Simulation summary

Experimentally, ZrO2 (tetragonal, P42/nmc) has a mean surface energy of 0.9 J/m² (powder, nanostructure, surface enthalpy, nanocrystalline, area from XRD crystallite size, oxide melt solution calorimetry). DFT-PBEsol predicts that the t-zirconium dioxide(100) surface (film thickness 14.3 Å) (remark: doubtful: the cells may differ in a second way, such as a distortion that only some of them made, so their differences needn't come from the stated change) has a surface energy γ of 1.21 J/m^2. DFT-r2SCAN gives the (110) surface of Al2MnCu (P4/mmm) (4.0 Å film) a density of electronic states g(E) within roughly 0.2 eV on either side of the Fermi level of 0.497 states/eV per atom, an electron spin polarization in an energy window around E_F of -56.35 % and a maximum site-projected spin moment of 3.510 μB. r2SCAN+rVV10 predicts that the Co3NiSi2(010) surface (P21/m) (film thickness 3.7 Å) has a work function φ of 4.96 eV. rSCAN predicts that Al4AsP3 (P-43m) (remark: doubtful: it includes the strain energy of another functional's geometry) has an enthalpy of mixing ΔH_mix from the F-43m end members AlP and AlAs of 5.459 meV/atom. DFT-PBE gives the Sc3In2GaN6(100) surface (C2/m) (film thickness 9.7 Å) a surface energy γ of 1.63 J/m^2. HSE06@PBE gives a neutral Se vacancy (site 1 of 4) in Ga2SeS (P3m1) (48-atom cell) a calculated maximum bandgap in the neighbourhood of the Fermi energy of 1.131 eV and a calculated energy separation between the highest filled and lowest empty states of 1.131 eV. PBE+D3(BJ) gives a freestanding sheet of HfZrSe4 (C2/m) (3 monolayers) an EA of 5.19 eV. DFT-PBE predicts that the (100) surface of GaAl2Sb2As (Imm2) (10.7 Å film) has an EA of 4.19 eV. DFT (LDA) predicts that ZnGeO3 (C2/c) has a calculated bandgap of 1.96 eV. DFT-PBEsol gives the ZnSiSb2(11-20) surface (R3m) (film thickness 6.4 Å) an average nearest-neighbour interatomic distance of 2.552 Å, a separation of the film's two opposite outermost atomic planes of 5.004 Å and a min. internuclear distance of 2.406 Å. DFT-PBEsol predicts that Cs4H4SeS3O16 (P1) has an enthalpy of mixing ΔH_mix from the P21/c end members CsHSO4 and CsHSeO4 of 0.896 meV/atom. DFT-PBEsol gives PdSeS (Pca21) a frequency of the lowest Γ-point optical mode (negative values denote imaginary frequencies) of 37.88 1/cm.